First-principles data

| compound | symmetry | theory | mixing enthalpy with respect to P3m1 Be$_3$HgZn$_2$Te$_6$ and P3m1 Be$_3$HgMg$_2$Te$_6$ [meV atom⁻¹] |
|---|---|---|---|
| monoclinic Be$_6$Hg$_2$Mg$_3$ZnTe$_{12}$ | Cm | MACE-MPA-0 (machine-learned potential) | 2.282 |
| monoclinic Be$_3$HgMgZnTe$_6$ | Cm | MACE-MPA-0 (machine-learned potential) | 4.592 |